Within PBE, RbSmCdTe3 in Cmcm (remark: 4f moments left out) is found to have a magnetic moment per atom of 0.00 μB/atom.

Within r2SCAN, AgTaF9 in P1 (remark: the magnetic order is undecided) is found to have a magnetic moment per atom of 0.09 μB/atom.

Within r2SCAN+U, Cs2NaTiF6 in C2/m (remark: the magnetic order is undecided) is found to have a magnetic moment per atom of 0.10 μB/atom.

Within r2SCAN, PbIBr in Pnma is found to have a magnetic moment per atom of 0.00 μB/atom.

Within r2SCAN+rVV10, NbBS in P63/mmc is found to have a magnetic moment per atom of 0.00 μB/atom.

K2HfTe3 in C2/m was studied in PBE, where its magnetic moment per atom equals 0.00 μB/atom.

SrAlSi in P-6m2 was studied in r2SCAN, where its magnetic moment per atom equals 0.00 μB/atom.

HfZrO2F4 in C2 was studied in r2SCAN, where its magnetic moment per atom equals 0.00 μB/atom.

CaMn(CO3)2 in P21/c was studied in r2SCAN+U, where its magnetic moment per atom equals 0.00 μB/atom.

Within r2SCAN+rVV10, Tl2AgAsS4 in Fddd is found to have a magnetic moment per atom of 0.00 μB/atom.

Within PBE, YbGa2 in P63/mmc is found to have a magnetic moment per atom of 0.00 μB/atom.

NaCdBi in Pnma was studied in r2SCAN, where its magnetic moment per atom equals 0.00 μB/atom.

HgMo2F6 in Fm-3m was studied in r2SCAN, where its magnetic moment per atom equals 0.00 μB/atom.

Ni3Se2S in Cm was studied in r2SCAN, where its magnetic moment per atom equals 0.00 μB/atom.

Within HSE06, TlZnF3 in Pm-3m is found to have a magnetic moment per atom of 0.00 μB/atom.

Within r2SCAN+U, Li3NiO2F2 in I4/mmm (remark: the magnetic order is undecided) is found to have a magnetic moment per atom of 0.12 μB/atom.

Within PBE, TlIn3S5 in C2/m is found to have a magnetic moment per atom of 0.00 μB/atom.

Within r2SCAN, YGa3 in P63/mmc is found to have a magnetic moment per atom of 0.00 μB/atom.

Within PBE, MgZrCu2 in Fm-3m is found to have a magnetic moment per atom of 0.00 μB/atom.

Within PBE, CaAc2Sb4 in P-4m2 is found to have a magnetic moment per atom of 0.00 μB/atom.

C2PN3Cl4 in Cmcm was studied in r2SCAN+D4, where its magnetic moment per atom equals 0.00 μB/atom.

FeMoF6 in I4/m was studied in r2SCAN+U, where its magnetic moment per atom equals 0.25 μB/atom.

Within r2SCAN+rVV10, cubic perovskite CsCaCl3 in Pm-3m is found to have a magnetic moment per atom of 0.00 μB/atom.

Ni3Ga in P63/mmc was studied in r2SCAN+rVV10, where its magnetic moment per atom equals 0.20 μB/atom. When Ni3Ga (Pm-3m) is measured, the saturation moment per atom is 0.122 μB (doped with 1 at.% Fe; printed per Fe atom, magnetization).

Within r2SCAN+rVV10, AgBiSiTe4 in I-4 is found to have a magnetic moment per atom of 0.00 μB/atom.

MnFeCoSi6 in Pmm2 was studied in r2SCAN, where its magnetic moment per atom equals 0.00 μB/atom.

AuVS2 in P63/mmc was studied in PBE, where its magnetic moment per atom equals 0.00 μB/atom.

Within r2SCAN, UNbB4 in Pbam (remark: the magnetic order is undecided) is found to have a magnetic moment per atom of 0.34 μB/atom.

Cs2Cd7Te8 in P1 was studied in r2SCAN+rVV10, where its magnetic moment per atom equals 0.00 μB/atom.

In2Se3 in R3m was studied in r2SCAN+rVV10, where its magnetic moment per atom equals 0.00 μB/atom.

Within r2SCAN, Ba2YGaTe5 in Ima2 is found to have a magnetic moment per atom of 0.00 μB/atom.

Within r2SCAN, TlCd2GaTe4 in Ama2 is found to have a magnetic moment per atom of 0.00 μB/atom.